With DFT (r2SCAN), we obtain for a (001) slab of orthorhombic Fe5Ni3 intermetallic [Cmmm, #65] (top layer Fe2Ni2, then Fe3Ni) a WF of 4.71 eV.
With r2SCAN+rVV10, we obtain for the (101) tetragonal Ca8Sb5Te surface [I-4, #82] (top layer Ca, then Sb and 2 Ca) a WF of 3.39 eV.
Calculations on the (111) cubic perovskite BaVO3 surface (top layer V, then BaO3) with DFT (r2SCAN) yield a WF of 2.71 eV.
Calculations on the (110) surface of CaMgNi4 [F-43m] (ending in CaMgNi2 over 2 Ni) with DFT (r2SCAN) yield a WF of 3.22 eV.
Calculations on the (100) surface of Zr6ZnSn [Pm-3] (ending in Zr over Zr2Sn) with DFT (r2SCAN) yield a WF of 3.17 eV.
Calculations on a (100) slab of orthorhombic Ni3B (nickel boride) [Pnma, #62] (top layer Ni, then B) with DFT (r2SCAN) yield a WF of 4.81 eV.
With DFT (r2SCAN), we obtain for the (110) B20 RuSi surface (top layer Si, then RuSi) a WF of 5.19 eV.
With DFT (r2SCAN), we obtain for the (001) surface of Cu2AuGa [Pmmn] (ending in Au over Ga) a WF of 4.65 eV.
Calculations on a (10-11) slab of hexagonal V3GaC2 (vanadium gallium carbide) [P63/mmc, #194] (top layer V, then C, Ga (out of GaC), V, V, V, C (out of GaC) and C) with DFT (r2SCAN) yield a WF of 3.70 eV.
Calculations on a (001) slab of tetragonal MnFeCo2 intermetallic [P4/mmm, #123] (top layer Mn, then Co) with DFT (r2SCAN) yield a WF of 3.83 eV.
Calculations on the (001) surface of VRhAs [Pnma] (ending in V over As) with DFT (r2SCAN) yield a WF of 4.14 eV.
Calculations on a (101) slab of tetragonal LaCoSi3 (lanthanum cobalt silicide) [I4mm, #107] (top layer half a plane of La, then Si) with DFT (r2SCAN) yield a WF of 2.77 eV.